Simulation summary

compound & symmetry & functional & result \\
\hline
YbPtGa2 & Cmcm & r²SCAN & spin polarisation of the current, negative for the minority spin 0.0 % \\
L10 TiGa & - & r²SCAN+rVV10 & spin polarisation of the current, negative for the minority spin 0.0 %; root-mean-square Fermi velocity 5.00 10⁵ m/s; lowest plasma frequency of any direction 4.48 eV; resistivity times mean free path 9.9 10⁻¹⁶ Ω m²; resistivity times mean free path, along the best axis 8.9 10⁻¹⁶ Ω m²; resistivity times mean free path, along the worst axis 12.6 10⁻¹⁶ Ω m² \\
cubic Na$_2$BiSb & Fm$\bar{3}$m & r²SCAN & spin polarisation of the current, negative for the minority spin 0.0 %; lowest plasma frequency of any direction 8.46 eV; highest plasma frequency of any direction 8.46 eV; resistivity times mean free path 9.3 10⁻¹⁶ Ω m²; resistivity times mean free path, along the best axis 9.3 10⁻¹⁶ Ω m²; resistivity times mean free path, along the worst axis 9.3 10⁻¹⁶ Ω m² \\
trigonal SbTe$_2$ & P$\bar{3}$m1 & r²SCAN+rVV10 & spin polarisation of the current, negative for the minority spin 0.0 %; root-mean-square Fermi velocity 6.55 10⁵ m/s; lowest plasma frequency of any direction 4.99 eV; resistivity times mean free path 14.1 10⁻¹⁶ Ω m²; resistivity times mean free path, along the best axis 12.8 10⁻¹⁶ Ω m²; resistivity times mean free path, along the worst axis 14.9 10⁻¹⁶ Ω m² \\